Task: estimate the HSE12s result for In(Hf) (8-fold site) in Hf3GeO8 (I-42m, no. 121) (1/12 substitution).
Answer: computed width of the largest electronic gap close to E_F 5.955 eV, computed energy gap between occupied and unoccupied states 0.000 eV, net magnetic moment of the simulation cell (spin only) 1 μB and max. atomic spin moment m_s 0.164 μB